PBE+D3(BJ) gives cubic Li2AuBi (F-43m) (remark: without LO-TO splitting) an ω_max(Γ) of 293 1/cm.
DFT-PBEsol predicts that tetragonal Na2NiO2 (I4/mmm) (remark: not the ground state; without LO-TO splitting) has an ω_max(Γ) of 810 1/cm.
MACE-MPA-0 (machine-learned potential) gives rhombohedral Na2TaNbO6 (R-3) (remark: without LO-TO splitting) an ω_max(Γ) of 908 1/cm.
PET-MAD-S 1.6+D3(BJ) (machine-learned potential) predicts that cubic K4I3Cl (Pm-3m) (remark: without LO-TO splitting) has an ω_max(Γ) of 138 1/cm.
PET-OMat-S (machine-learned potential) gives tetragonal SnAlAsSe (P4/mmm) (remark: without LO-TO splitting) an ω_max(Γ) of 178 1/cm.
SCAN predicts that a sheet of WS2 (remark: without LO-TO splitting) has an ω_max(Γ) of 441 1/cm.
DFT-PBEsol predicts that cubic Ag3NbS4 (P-43m) (remark: without LO-TO splitting) has an ω_max(Γ) of 388 1/cm.
MACE-MPA-0 (machine-learned potential) gives orthorhombic Sb3Al3P5As (Pmm2) (remark: without LO-TO splitting) an ω_max(Γ) of 370 1/cm.